First-principles data

PBEsol run on RuSi (Pm-3m), under a constant hydrostatic pressure of 8 GPa, in tension along [111], other stresses relaxed, stress and strain counted from the hydrostatic state (remark: not checked against measurements; in r2SCAN an instability sets in before the peak) finished: ideal tensile strength (first maximum of the true stress) = 25.8 GPa, ε_eng at peak tensile stress = 27.5 %
PBEsol run on W (Im-3m), ordered alloy with Pd on 1 of 16 W sites, neutral W15Pd cell of symmetry Pm-3m, in tension along [100], other stresses relaxed (remark: not checked against measurements; earlier instabilities weren't tested) finished: ideal tensile strength (first maximum of the true stress) = 21.9 GPa, ε_eng at peak tensile stress = 12.5 %, solute-induced relative change in the host's ideal strength in tension = -26.7 %
PBEsol run on HfO2 (Pca21), polar orthorhombic structure, axes b < c < a, in tension along [100], other stresses relaxed (remark: the same calculation in r2SCAN missed its lab check; the functionals may not fail in the same way) finished: ideal tensile strength (first maximum of the true stress) = 13.0 GPa
PBEsol run on ZnO (P63mc), wurtzite structure, under a constant hydrostatic pressure of 4 GPa, in tension along [2-1-10], other stresses relaxed, stress and strain counted from the hydrostatic state (remark: not checked against measurements) finished: ideal tensile strength (first maximum of the true stress) = 13.4 GPa, ε_eng at peak tensile stress = 16.4 %